Computed values

With r²SCAN-L, we obtain for Hf2Te3Se5 (space group Pm, No. 6) a volume of 27.7 Å³ per atom.
Calculations on the (110) surface of Y2RuNi (space group P4/mmm) (7.1 Å film) with DFT-PBEsol yield a work function of 3.71 eV.
Calculations on substitutional C on the P site (C_P) in Ba4GeP (space group P4/mmm, No. 123) (1 of 4 replaced) with DFT (r2SCAN) yield a substitution energy of 4.94 eV.
With HISS, we obtain for La2CuSi (space group R3m, No. 160) a density of states within about 0.4 eV of the Fermi level of 0.542 states/eV per atom.
With hybrid DFT (HSE06), we obtain for a neutral missing Pt atom (v_Pt) (next to 2 Ag and 10 Pt) in Pt13Ag3 (space group P-6m2, No. 187) (supercell size: 48 atoms) a density of states within about 0.4 eV of the Fermi level of 0.727 states/eV per atom.
With DFT (LDA), we obtain for Al substituting for Zn in Ni3ZnC (space group Pm-3m) (1 in 8) a density of states within about 0.4 eV of the Fermi level of 0.677 states/eV per atom.
With hybrid DFT (HSE06), we obtain for a neutral Sn interstitial in Ba2RuSnO6 (space group Fm-3m) (30-atom cell) a net spin moment of the cell of 4 μB and a largest spin moment on one atom of 1.223 μB.
Calculations on a neutral O vacancy in Ti6Sn2O (space group Fm-3m) (36-atom cell) with SG4 yield a density of states within about 0.4 eV of the Fermi level of 1.179 states/eV per atom.